Formula  System  Functional  Remark  k_B T² d ln k_des/dT for molecular desorption at 250 °C [eV]  log10(k_des/s⁻¹) for molecular desorption at 150 °C  log10(k_des/s⁻¹) for molecular desorption at 250 °C  log10(k_des/s⁻¹) for molecular desorption at 350 °C
amorphous SiO₂ surface with an OH density of 4.1 nm⁻²  bis(cyclopentadienyl)cobalt adsorbed on a full inhibitor layer of acetic acid (bound by AcOH + OH* → C2H3O2* + H2O; 3.4 per nm²), 1.45 nm² cell  transition-state theory on optB88-vdW//r2SCAN+rVV10  not checked against measurements; one patch of a glass that a learned potential made; the slab has a lower form; with estimated vibrations  0.69  8.0  9.5  10.6